First-principles data

We ran PBEsol on r2SCAN+rVV10 geometries on a polar o-phase (Pca21) HfO2 (100) film with 6 layers of metal ions and vacuum on both sides (polar axis c, 1×2 cell, bare, doped with 2 Lu for Hf and 1 O vacancy per 51 Å² cell, dopants in the second cation layer) (remark: the same calculation in r2SCAN+rVV10 missed its lab check; the doped film is only metastable with the dopants in the middle; includes a rearrangement of a face with the dopants in the middle) and found that its segregation energy from the film's middle (negative if favorable) is -0.155 eV per Lu.
When the reaction Cl* + H* → HCl(g) (recombinative desorption) at the two atoms of one dimer (Ge-Cl and Ge-H) on otherwise clean Si(001)-2×1, with its top three layers of Ge (2.36 nm² cell) is calculated with r2SCAN+rVV10, the zero-point correction to the activation barrier is -0.08 eV.
We ran ωB97M-V/C-PCM//B3LYP-D4 with no outer waters and a literature proton hydration energy on the solution-phase equilibrium [Ba(H2PO4)(H2O)8]⁺ ⇄ [Ba(HPO4)(H2O)7] + H⁺ + H2O (solvent: water) (ligand, in any protonation state: phosphate) (remark: the same calculation in ωB97M-V/SMD missed its lab check) and found that its pKa at 25 °C is 4.7.
We ran LC-ωPBE-D3(BJ)/SMD//B3LYP-D4 with no outer waters on the aqueous conversion of [Ce(H3SiO4)2(OH)(H2O)4] (distorted capped trigonal prismatic, doublet, ligand bound by 2 O, protonated at O ×6) to [Ce(H2SiO4)(H3SiO4)(H2O)5] (dodecahedral, doublet, ligand bound by 3 O, protonated at O ×5) (balanced by liquid water; ligand, in any protonation state: silicate) (remark: not checked against measurements) and found that its standard Gibbs energy change at 25 °C is 15.0 kJ/mol.
We ran LAK on r2SCAN geometries on an O atom (bonded to 1 In and 2 Ga; 3.01 Å from the defect) at an O vacancy (charge 0; the missing O was bonded to 1 In and 2 Ga; nearest metals Ga at 1.5 Å, Ga at 1.7 Å, In at 2.3 Å, In at 3.5 Å and In at 3.6 Å) in amorphous In-Ga oxide (In:Ga = 1:1) (remark: such values missed their lab check; a learned potential made the glass) and found that its quadrupole coupling C_Q of ¹⁷O is 5.46 MHz.
We ran r2SCAN+rVV10 on the reaction Ge-O-H* + SiMe3(NMe2) → Ge-O-SiMe3* + HNMe2 (next cycle's ligand exchange; following O-H* + GeCl4 → O-GeCl3* + HCl and then O-GeCl3* + H2O → O-GeCl2(OH)* + HCl and then O-GeCl2(OH)* + H2O → O-GeCl(OH)2* + HCl and then O-GeCl(OH)2* + H2O → O-Ge(OH)3* + HCl; the grafted Ge is bonded to one O of the surface) on α-cristobalite SiO2(101) with 4.9 single silanols per nm² (1.63 nm² cell) and found that its highest occupied level of the slab (before the step, relative to vacuum) is -8.07 eV, its lowest unoccupied level of the slab (before the step, relative to vacuum) is -1.61 eV and its change in the cell's outward dipole (at the transition state, from the surface before the step) is 0.19 e Å.
When the elementary step SiBr2(CH3)2* + * → SiBr2CH3* + CH3* on W(110) is calculated with optB88-vdW//rev-vdW-DF2 (remark: the same calculation in rev-vdW-DF2 missed its lab check; the path may rise further; only an estimate, as no saddle converged; further bonds break past the saddle), the activation barrier from the adsorbed reactant is 0.54 eV and the energy of the transition state relative to the gas-phase reactant is -0.41 eV.
When Ca-Ti codoped zincblende Al0.67Sc0.33N with 8.33% and 8.33% of the cations replaced, respectively (stress-free, one quasi-random Al24Sc16Ti4Ca4N48 cell) is calculated with DFT-LDA (remark: not checked against measurements), the energy relative to the wurtzite phase is 128.5 meV per formula unit.
When cubic NbN in #225 (under a constant hydrostatic pressure of 8 GPa, in tension along [100], other stresses relaxed, stress and strain counted from the hydrostatic state) is calculated with r²SCAN (remark: in r2SCAN the structure is unstable, or nearly so, even before it's strained), the shortest Nb-N distance (among the unstrained crystal's neighbours, at the highest stress) is 2.14 Å and the longest Nb-N distance (among the unstrained crystal's neighbours, at the highest stress) is 2.46 Å.
We ran DFT-LDA on polar orthorhombic (Pca21) HfO2 with Y on 9.38% of the cation sites and V on 9.38% of the cation sites (stress-free, one quasi-random Hf26Y3V3O64 cell) (remark: linear only in small fields; functionals disagree widely) and found that its mean static permittivity (at fixed strain) is 32.5, its static permittivity along the long axis a (at fixed strain) is 27.8, its static permittivity along b (at fixed strain) is 34.8 and its static permittivity along the polar axis c (at fixed strain) is 34.9.
We ran r2SCAN+rVV10 on layered La-doped Pca2₁ HfO2, La on 6.25% of cation sites filling adjacent cation planes ⊥ b in turn, with compensating vacancies on 1.56% of O sites (stress-free, Hf30La2O63 cell, uniform polarization reversal with oxygen crossing the cation planes, through Pbcm) (remark: not checked against measurements) and found that its switching barrier is 163.3 meV per formula unit, its energy of the reversed state relative to the start, with the dopants left in place is -0.1 meV per formula unit and its spontaneous polarization (half the charge switched along c) is 66.9 μC/cm².
When the surface reaction HfHNCl_ads → HfHCl_ads + N_ads on HfN(100) terminated by both Hf and N atoms is calculated with r2SCAN+rVV10//rev-vdW-DF2 (remark: the same calculation in rev-vdW-DF2 missed its lab check), the activation barrier from the adsorbed reactant is 3.15 eV.